Simulation summary

crystalline IrW/zirconia, with 2 interfacial O atoms per nm² | r2SCAN with HSE06 band edges (remark: a learned potential made the glass; doubtful) | hole injection barrier: 3.373 eV
calcium fluoride (111)/gold(111) interface | r2SCAN+rVV10 (remark: this method failed a lab check: a work of adhesion's change between two substrates) | ideal work of separation: 0.42 J/m² | work of adhesion (capped at twice the metal surface energy): 0.42 J/m² | contact angle: 131 deg
iridium(110)/aluminum nitride (11-20) interface | r2SCAN+rVV10 | shortest interfacial contact distance: 2.07 Å | interfacial dipole: 0.81 eV
aluminum replacing germanium at the interface between NiGe(010) and Ge(001), 0.78×10¹⁴ atoms/cm² | r²SCAN (remark: the Fermi level reaches a band edge; an idealized interface; this method failed its lab check) | change in electron barrier height upon doping: 0.00 eV
AuCu3 on Si(111) | r²SCAN | interfacial energy: 0.65 J/m²
Hg0.4375Zn0.5625S0.875Te0.125/AlAs0.8125Sb0.1875 on Ge0.90625Sn0.09375(110) | HSE06+SOC | valence band step from the second layer to the first layer: -0.585 eV | calculated band gap of the first layer: 1.274 eV | calculated band gap of the second layer: 1.605 eV
Pnma SrZrO3(101) on Fm-3m Pd(100) | r2SCAN+rVV10 (remark: it rests on a soft mode; this method missed its lab check) | out-of-plane static dielectric constant of the film: 32.2
AuSn(0001)/xenon(111) interface | r2SCAN+rVV10 | shortest interfacial contact distance: 3.79 Å | interfacial dipole: 0.51 eV